Formula; Symmetry; System; Method; Remark; Result
monoclinic ZrO2; -; nickel incorporated on the zirconium sublattice, charge -1, spin 1/2, about C1 symmetry, nucleus: O with 1 Ni at 2.00 Å and 3 Zr at 2.18 to 2.30 Å, 2.0 Å from the atom with the most spin; r2SCAN on HSE06 geometries; in a test radical the isotropic part was over 25% off the all-electron value; "isotropic ¹⁷O hyperfine coupling a -2.66 MHz; axial ¹⁷O hyperfine coupling b (A∥ = a + 2b) 4.80 MHz"
the reaction Al(CH3)3* + Ti(CH3)Cl3* → Al(CH3)3Cl* + Ti(CH3)Cl2* on Al-terminated Al3Ti(110); -; -; harmonic transition-state theory on optB88-vdW//rev-vdW-DF2; "the same calculation in rev-vdW-DF2 missed its lab check on barriers; the program warned about an electronic state; only an estimate, as no saddle converged; further bonds break past the saddle"; "log10 of the forward rate constant in s⁻¹ (200 °C, per site at unit coverages) -0.1; log10 of the forward rate constant in s⁻¹ (300 °C, per site at unit coverages) 2.4; log10 of the forward rate constant in s⁻¹ (400 °C, per site at unit coverages) 4.1; log10 of the backward rate constant in s⁻¹ (300 °C, per site at unit coverages) 5.5"
unsupported (111) nanosheet comprising 5 cationic layers of orthorhombic Pca21-HfO2; -; polar axis [001], F-substituted surfaces, 4 O per 45 Å² on each face exchanged for 2 F apiece; one-shot HSE06 on r2SCAN+rVV10 orbitals and geometries; "not checked against measurements; the k-mesh can miss a band edge"; electron affinity (from the bulk band edge, polarization's negative face) 3.61 eV
H transfer to the surface (SiH3Cl* → SiH2Cl* + H*) on the Si-terminated (112) slab of tetragonal WSi2 with a preadsorbed Br layer of 6.4 atoms nm⁻²; -; supercell area of 1.24 nm²; harmonic transition-state theory on r2SCAN+rVV10//rev-vdW-DF2; "the same calculation in rev-vdW-DF2 missed its lab check on clean surfaces' barriers; the layer has a lower arrangement that the search missed; the surface itself rearranges; the layer rearranges into a higher form than its reference, and a lower one may exist"; log10 of the reaction probability per collision from the gas (300 °C, if the layer doesn't block it) -10.9
gas-phase electron-impact dissociative ionization Mn(CF3)(CO)4 + e⁻ → CF3⁺ + Mn(CO)4 + 2e⁻; -; -; ωB97M-V//ωB97X-D3(BJ); "not checked against measurements; a ground state's spin is unsure"; thermochemical threshold energy at 0 K 11.91 eV
oxidation in aqueous solution of the Si-Si bond in Si(OH)F-Si on an edge of a ten-silicon-atom cage capped with H, mimicking a (100) face, by H2O2 together with F⁻ ions; -; multi-step oxidation pathway, 3 extra explicit waters, 1 mol L⁻¹ pre-associated etchant; r2SCAN-D4/SMD//B3LYP-D4; this method missed its lab check; "Gibbs energy of the reactant complex relative to the separated reactants (25 °C) 3.1 kJ/mol; Gibbs energy of the first transition state relative to the separated reactants (Si-O forms and 2 H transfers, 25 °C) 23.5 kJ/mol; Gibbs energy of the intermediate relative to the separated reactants (adduct, 25 °C) 9.8 kJ/mol; Gibbs energy of the second transition state relative to the separated reactants (Si-O forms, Si-Si breaks, O-O breaks and 3 H transfers, 25 °C) 3.0 kJ/mol; Gibbs energy of the product complex relative to the separated reactants (25 °C) -504.5 kJ/mol"
MgO; Fm-3m; F on O's site next to Ga on Mg's site, charge +1, spin 1/2, about C4v symmetry, nucleus: Mg with 6 O at 2.07 to 2.11 Å, 4.24 Å from the atom with the most spin, mean of 4 alike; DD-PBE0 on HSE06 geometries; "this charge is never the stable one; the isotropic part lacks core polarization"; "isotropic ²⁵Mg hyperfine coupling a -4.32 MHz; axial ²⁵Mg hyperfine coupling b (A∥ = a + 2b) -0.31 MHz"
ferroelectric LiNbO3; R3c; vanadium (V, which isn't a vacancy) on Li's site; r2SCAN with HSE06 band edges; "such peaks were too low in GaN; this method missed its lab check on levels"; emission peak if radiative (electron capture at charge +4) 1.65 eV
bilayer of GaSe-type In2SSe (S-In-In-Se from the bottom) sliding from AbbA BccB to AbbA CaaC stacking; -; stacking notation starts at the bottom, capitals mark anions; DFT-LDA; not checked against measurements; "lattice constant (fixed at the lone layer's) 3.877 Å; change in the electrostatic potential step (vacuum above minus below) 0.8 mV; switchable 2D polarization (half the magnitude of the change in the vertical dipole per area) 0.004 pC/m; sliding barrier (out of AbbA BccB stacking) 21.87 meV per unit cell; sliding barrier per area (out of AbbA BccB stacking) 1.680 meV/Å²; sliding barrier (out of AbbA CaaC stacking) 19.16 meV per unit cell"
NH2/NH-terminated β-Si3N4(0001) (6.0 NH2 nm⁻², 6.0 NH nm⁻²); -; "band of the skeletal bend at C bonded to three C and Hf (mixed with the skeletal bend at CH bonded to two C and Hf; the higher in wavenumber of 2 such; 3 modes per cell) at the reacting site after the step N-H* + Hf(MeCp)2Me(OMe) → N-Hf(MeCp)2(OMe)* + CH4, 1.5 nm² surface cell"; GGA-PBEsol; "not checked against measurements; the product may have lower forms; rough, from few k-points"; infrared intensity (per cell, summed over both in-plane directions) 48 km/mol
Pt/a-Al2O3/Pt junction with (111)-oriented electrodes; -; mean line of the regular O atoms 3 to 5.5 Å from the metal in the amorphous Al2O3 in a stack; PBEsol on r2SCAN geometries; one small model of the interface; standard deviation over atoms of the initial-state O 1s shift 0.48 eV
beta-Ga2O3; C2/m; K on Ga's site, charge +1, spin 3/2, on the Ga site with 4 O at a mean 1.84 Å, about C1 symmetry, nucleus: K with 6 O at 2.22 to 3.22 Å, part of the defect, 2.22 Å from the atom with the most spin; HSE; "a lower, rearranged state exists; the isotropic part lacks core polarization"; "isotropic ³⁹K hyperfine coupling a 9.18 MHz; axial ³⁹K hyperfine coupling b (A∥ = a + 2b) 2.06 MHz"